crystal	system	functional	remark	result
ZnF* on Pt(111)	-	RPBE//rev-vdW-DF2	the same calculation in rev-vdW-DF2 missed its lab check	formation energy referenced to solid Zn and gas-phase HF and H2 -1.14 eV
atomic H adsorbed on Si-terminated MnP-type RhSi(011) (axes b < a < c) precovered with 20.2 Rh per nm²	1.58 nm² cell	rev-vdW-DF2	this method missed its lab check on clean surfaces	E_form (ref. H2(g)) -0.54 eV; adsorption energy penalty vs. the clean surface (positive = weaker binding) -0.26 eV
interstitial H near the interface of Al2SiO5 on GaN(0001)	2.5 Å into the amorphous Al2SiO5 from interface 1, the Ga face, (0001), of GaN against Al2SiO5, bonded to 1 O at charge +1, bonded to 1 Al + 1 Si at charge -1, Fermi level at the VBM of GaN, against H2 molecules	r²SCAN	one site in one model; not checked against measurements	formation energy (q = +1) -1.99 eV; formation energy (q = 0) 2.50 eV
CHC(C)O* on Ir(100)	-	rev-vdW-DF2	this method missed its lab check	reaction energy to form it from the gases CH4, H2O and H2 3.55 eV
interstitially incorporated C close to where the Al2O3 film meets the 4H-SiC(0001) substrate	3.6 Å into the 4H-SiC from interface 2, the C face, (000-1), of 4H-SiC against Al2O3, bonded to 1 C + 3 Si at charge +2, bonded to 1 C + 3 Si at charge -2, Fermi level at the VBM of 4H-SiC, against graphite	HSE06	one site in one model; includes a wider rearrangement of the stack; not converged with the cell's size; not checked against measurements	formation energy (q = +1) 2.80 eV; formation energy (q = -2) 7.99 eV
Ni(CH3N(CH3)CH2C(CH3)O) adsorbate on Ni2Al3(10-11) with Al termination	-	r2SCAN+rVV10//rev-vdW-DF2	the same calculation in rev-vdW-DF2 missed its lab check	formation energy relative to Ni(s), CH4(g), H2O(g), NH3(g) and H2(g) 3.12 eV
CH3CH2O adsorbed on Ru(0001) precovered with 2.0 CH2CHCHCH2 per nm²	1.02 nm² cell	optB88-vdW//rev-vdW-DF2	the same calculation in rev-vdW-DF2 missed its lab check on clean surfaces	reaction energy to form it from the gases CH4, H2O and H2 0.73 eV; adsorption energy penalty vs. the clean surface (positive = weaker binding) 0.11 eV
SiH3SiH2SiH2 adsorbate on the NiSi(111) slab with mixed Ni–Si termination and a pre-existing adlayer of 2.6 PF3 units per nm²	supercell area of 1.16 nm²	optB88-vdW//rev-vdW-DF2	the same calculation in rev-vdW-DF2 missed its lab check on clean surfaces	E_form using SiH4 gas and H2 gas as references -0.90 eV; adsorption energy penalty vs. the clean surface (positive = weaker binding) 0.10 eV
atomic H on the Al-terminated (001) facet of θ-CuAl2 pre-dosed with 7.5 I per nm²	supercell area of 1.46 nm²	RPBE//rev-vdW-DF2	the same calculation in rev-vdW-DF2 missed its lab check on clean surfaces; the surface itself rearranges; may include a further rebuilding of the surface	E_form (ref. H2(g)) 0.21 eV; adsorption energy penalty vs. the clean surface (positive = weaker binding) 0.24 eV
O vacancy near the interface of HfO2/SiO2 on Si(001) (model 2)	0.6 Å into the amorphous SiO2 from interface 3, the second interface of SiO2 with HfO2, at a site bonded to 1 Hf + 1 Si, Fermi level at the VBM of Si, against O2 molecules	r²SCAN	one site in one model; not checked against measurements	formation energy (q = +1) 6.18 eV; formation energy (q = 0) 5.94 eV
indium interstitial close to the amorphous Al2O3/amorphous InGaZn4O7 interface	0.7 Å into the amorphous InGaZn4O7 from interface 2, bonded to 5 O at charge +3, bonded to 5 O at charge +1, Fermi level at the VBM of amorphous InGaZn4O7, against tetragonal In	HISS	one site in one model; includes a wider rearrangement of the stack; the defect moves or rebonds away from this site; not converged with the cell's size; a hybrid's energy for a metal is a doubtful reference; not checked against measurements	formation energy (q = +3) -8.51 eV
interstitial O in amorphous InGaZnO4 of low density (4.75 g/cm³)	at a site where it rests at charge 0 as a peroxide ion, with O bonded to Ga at 1.90 Å, In at 2.28 Å, and O bonded to Zn at 2.15 Å, In at 2.25 Å, In at 2.26 Å, Fermi level at the conduction band minimum, against ½O2	HISS	a learned potential made the glass; not checked against measurements, and a related check on crystals missed; one site in one model; includes a lasting rearrangement of the glass	defect formation energy, q = -2 -2.40 eV
Si(CH3)2(CHCH2) on the (001) face of Al/Cu-terminated η2-CuAl in the b < c < a setting	-	optB88-vdW//rev-vdW-DF2	the same calculation in rev-vdW-DF2 missed its lab check	reaction energy to form it from the gases CH4, SiH4 and H2 1.12 eV
atomic H adsorbed on Si-terminated CoSi2(111) precovered with 2.7 Me-amd per nm²	1.49 nm² cell, Me-amd: N,N'-dimethylacetamidinate	r2SCAN+rVV10//rev-vdW-DF2	the same calculation in rev-vdW-DF2 missed its lab check on clean surfaces; the layer rearranges into a lower form than its reference	E_form (ref. H2(g)) -0.47 eV
OH adsorbate on the RhAl(110) slab with mixed Al–Rh termination and a pre-existing adlayer of 3.0 AlCl units per nm²	supercell area of 1.01 nm²	r2SCAN+rVV10//rev-vdW-DF2	the same calculation in rev-vdW-DF2 missed its lab check on clean surfaces; the search may have missed a lower arrangement of the layer	E_form using H2O gas and H2 gas as references -0.86 eV; adsorption energy penalty vs. the clean surface (positive = weaker binding) -0.10 eV
vacant Si site near the interface between a SiO2 overlayer and Si0.75Ge0.25(001) constrained to the in-plane lattice of Si	z = 3.5 Å into Si0.75Ge0.25 from interface 1, NN: 1 Ge + 3 Si, EF = Si0.75Ge0.25 VBM, against Si	HISS	one site in one model; the defect moves or rebonds away from this site; not checked against measurements	formation energy (q = +2) 4.54 eV
interstitial O near the interface of amorphous HfO2 on amorphous In2O3	2.5 Å into the amorphous HfO2 from interface 1, bonded to 2 Hf + 1 O at charge +2, bonded to 3 Hf at charge -2, Fermi level at the VBM of amorphous In2O3, against O2 molecules	r²SCAN	one site in one model; its depth differs with its charge; not checked against measurements	formation energy (q = +2) 0.08 eV
AlH(CH3) on Al-terminated RuAl(100) with 11.2 preadsorbed CO per nm²	supercell area of 1.07 nm²	RPBE//rev-vdW-DF2	the same calculation in rev-vdW-DF2 missed its lab check on clean surfaces; the layer rearranges into a higher form than its reference, and a lower one may exist; an adsorbed state may be short-lived	ΔE_form with Al(s) and CH4(g) as reference states 1.85 eV
near-interface H interstitial in the h-BN/ML WSe2 heterostructure	0.5 Å into the monolayer WSe2 from interface 2, bonded to 1 N at charge +1, bonded to 1 B at charge -1, Fermi level at the VBM of monolayer WSe2, against H2 molecules	HISS	one site in one model; not converged with the cell's size; not checked against measurements	formation energy (q = -1) 3.27 eV
AlH(CH3) adsorbed on Al/Ni-terminated NiAl(110) precovered with 2.4 dmap per nm²	1.64 nm² cell, dmap: 1-dimethylamino-2-propoxide	rev-vdW-DF2	this method missed its lab check on clean surfaces; the layer has a lower arrangement that the search missed	ΔE_form with Al(s) and CH4(g) as reference states -1.08 eV
SiH3SiH2* on hfac-precovered Rh(211) (1.7 hfac/nm²)	1.78 nm² cell, hfac: hexafluoroacetylacetonate	rev-vdW-DF2	this method missed its lab check on clean surfaces; the layer rearranges into a higher form than its reference, and a lower one may exist; an adsorbate has partly split; an adsorbed state may be short-lived; the layer has a lower arrangement that the search missed; the search may have missed a lower arrangement of the layer	E_form using SiH4 gas and H2 gas as references -2.73 eV
F on O's site in amorphous Ga2O3	mean over sites, Fermi level at the conduction band minimum, against ½F2 and ½O2	r²SCAN	a learned potential made the glass; not checked against measurements	defect formation energy, q = +1 0.08 eV
Hf(cyclo[CCHCHCHCH])(N(CH3)2)3 adsorbed on Hf/N-terminated HfN(100)	-	optB88-vdW//rev-vdW-DF2	the same calculation in rev-vdW-DF2 missed its lab check; an adsorbate's ring lies on the surface, and has nearly left its metal	E_form using solid Hf and CH4, NH3 and H2 gases as references 5.16 eV
S_O near the a-HfO2/monolayer MoS2 interface	1.4 Å into the amorphous HfO2 from interface 2, at a site bonded to 3 Hf, Fermi level at the VBM of monolayer MoS2, against orthorhombic S8 and O2 molecules	HSE06+D3(BJ)	one site in one model; includes a wider rearrangement of the stack; not checked against measurements	formation energy (q = +2) -1.49 eV; formation energy (q = +1) 1.20 eV; formation energy (q = 0) 1.98 eV
interstitial O in amorphous In-Ga oxide (In:Ga = 1:5)	at a site where it rests at charge 0 as a peroxide ion, with O bonded to Ga at 1.87 Å, Ga at 2.12 Å, and O bonded to Ga at 1.89 Å, Fermi level at the conduction band minimum, against ½O2	HISS	a learned potential made the glass; not checked against measurements, and a related check on crystals missed; one site in one model; includes a lasting rearrangement of the glass	defect formation energy, q = -2 -2.84 eV
V_O near the HfO2/Ge(001) interface	1.2 Å into the amorphous HfO2 from interface 1, the upper (001) face of Ge against HfO2, at a site bonded to 1 Ge + 1 Hf, Fermi level at the VBM of Ge, against O2 molecules	r²SCAN	one site in one model; includes a wider rearrangement of the stack; the defect moves or rebonds away from this site; not converged with the cell's size; a lower structure may be missing; not checked against measurements	formation energy (q = +2) 0.27 eV
atomic O adsorbed on Al/Co-terminated CoAl(110) precovered with 6.6 O per nm²	0.91 nm² cell	r2SCAN+rVV10//rev-vdW-DF2	the same calculation in rev-vdW-DF2 missed its lab check on clean surfaces; the energy of spin polarization is rev-vdW-DF2's; the slab's lower magnetic state isn't used	E_form using H2O gas and H2 gas as references -1.12 eV; adsorption energy penalty vs. the clean surface (positive = weaker binding) -0.29 eV
F_i in a-In-Zn-O (In:Zn = 2:1)	site where it relaxes to a fluoride ion in charge state -1, d(F–Zn) = 1.95, 2.47 Å, d(F–In) = 2.30 Å, EF = E_CBM, μ_F = ½E(F2)	DD-PBE0	a learned potential made the glass; not checked against measurements; one site in one model; includes a lasting rearrangement of the glass	defect formation energy, q = -1 -3.33 eV
SiH3SiH2 on Si-terminated Mo3Si(110) with 3.7 preadsorbed PF3 per nm²	supercell area of 1.35 nm²	r2SCAN+rVV10//rev-vdW-DF2	the same calculation in rev-vdW-DF2 missed its lab check on clean surfaces; the layer rearranges into a higher form than its reference, and a lower one may exist	E_form using SiH4 gas and H2 gas as references -1.36 eV
Zn_Hf near the a-HfO2/a-InGaZn4O7 interface	a-HfO2, 1.9 Å from interface 2, 8-fold O-coordinated site, EF = VBM of a-InGaZn4O7, μ referenced to hcp Zn and hcp Hf	HSE06	one site in one model; includes a wider rearrangement of the stack; a hybrid's energy for a metal is a doubtful reference; not checked against measurements	formation energy (q = -2) 12.31 eV
H_i close to the Si(001)–Al2O3 boundary	0.5 Å into the amorphous Al2O3 from interface 1, the upper (001) face of Si against Al2O3, bonded to 1 O at charge +1, bonded to 1 Al at charge -1, Fermi level at the VBM of Si, against H2 molecules	HISS	one site in one model; its depth differs with its charge; not checked against measurements	formation energy (q = +1) -0.66 eV
O vacancy near the interface of nitrided SiO2 on 4H-SiC(11-20)	0.6 Å into the amorphous SiO2 from interface 1, at a site bonded to 2 Si, Fermi level at the VBM of 4H-SiC, against O2 molecules	r²SCAN	one site in one model; the defect moves or rebonds away from this site; not checked against measurements	formation energy (q = -2) 13.26 eV